Task: estimate the DFT-PBEsol result for LaCN2F [Cmcm, #63].
Answer: ΘD (elastic) 403.0 K

Q: What does DFT-PBEsol give for RbKGe2H6 [Pm, #6]?
A: The ΘD (elastic) is 216.1 K.

Task: estimate the DFT-r2SCAN result for HgAt2 [I-42d, #122].
Answer: ΘD (elastic) 71.83 K

Q: What does DFT-PBEsol give for W5Al [C2/m, #12]?
A: The ΘD (elastic) is 366.6 K.